DFT results

Task: estimate the RPBE//rev-vdW-DF2 result for an adlayer of atomic Al on Al/Cu-terminated η2-CuAl(001) (axes b < c < a) (1.23 nm² cell) (remark: not checked against measurements).
Answer: mean formation energy per adsorbate (0.8 per nm², against Al(s)) 0.23 eV, mean formation energy per adsorbate (2.4 per nm², against Al(s)) 0.03 eV, mean formation energy per adsorbate (4.1 per nm², against Al(s)) 0.02 eV, mean formation energy per adsorbate (6.5 per nm², against Al(s)) 0.02 eV, mean formation energy per adsorbate (8.1 per nm², against Al(s)) 0.02 eV and mean formation energy per adsorbate (10.6 per nm², against Al(s)) 0.02 eV